Simulation summary

formula	symmetry	system	functional	remark	result	measured
Sr3MgIn2	-	(110) film, about 9 Å thick, with Cd for the outermost In	SOGGA	-	workfunction 2.8 eV	-
Mg2GaAl3O8	R3m	neutral Mg vacancy (6-fold site), 56-atom cell	r2SCAN0	-	calculated maximum gap around the Fermi energy 3.867 eV; calculated occupied-unoccupied gap 2.215 eV; net spin magnetisation per cell 2 μ_B; largest local spin magnetic moment μ_spin 0.536 μ_B	-
(100) CaBi2F8 surface	I4/mmm	thickness t = 8.4 Å	HSE	-	mean NN distance 2.177 angstrom; z_max − z_min of the slab's atomic positions 8.248 angstrom; minimum interatomic distance 2.111 angstrom	-
Be12Fe	I4/mmm	-	r²SCAN	-	a-axis lattice constant 7.131 angstrom; lattice constant c 4.069 angstrom	a = 7.253, c = 4.232 Å (ThMn12 type)
TiS5	Cmcm	-	rVV10	-	lowest zone-centre optic mode frequency (negative when imaginary) -189.4 cm-1	-
(110) VNi2Al3 surface	P4/mmm	thickness t = 7.8 Å	GGA-PBEsol	-	specific surface energy 2.0 J m-2	-
ZrTa3C4	I4/mmm	-	GGA-PBEsol	-	mean density of states in a window of roughly ±0.4 eV centred on E_F 0.295 states/eV per atom	-
(311) L12 Pt3Ag surface	-	thickness t = 3.6 Å	r²SCAN	doubtful	mean density of states in a window of roughly ±0.2 eV centred on E_F 1.182 states/eV per atom	-
Hf2NbAl	Cmcm	(010) surface, 4.9 Å film	PET-OMAD-S (machine-learned potential)	-	specific surface energy 2.0 J m-2	-
(11-20) Cs2KI3 surface	P-3m1	thickness t = 10.5 Å	GGA-PBEsol	-	ionization potential (IP) 5.3 eV	-
Ca8Bi5S	I-4	indium at the bismuth position (site 1 of 2), 1 out of 10	GGA-PBEsol	-	substitutional energy 1.5 eV	-
HfTaSe2Te2	P2/m	2D sheet, 2 layers thick	HSEsol	doubtful	workfunction 4.7 eV	-
NaC	Immm	(010) surface, 16.2 Å film	r2SCAN+D3(BJ)	-	ionization potential (IP) 5.4 eV	-
VW2GeSi5	I4mm	Ta substituting for V, 1 in 4	optB88-vdW	-	mean density of states in a window of roughly ±0.4 eV centred on E_F 0.246 states/eV per atom	-
MgHgS2	-	(010) film, about 9 Å thick (on the ordered crystal's own axes), with Zn for the outermost Hg	r²SCAN	-	calculated E_g (direct) 2.403 eV	-
NiPdPt2Bi4	P2/m	-	PET-OMat-S (machine-learned potential)	-	ΔE_mix vs. P-3m1 NiPtBi2 and P-3m1 PdPtBi2 9.419 meV atom⁻¹	-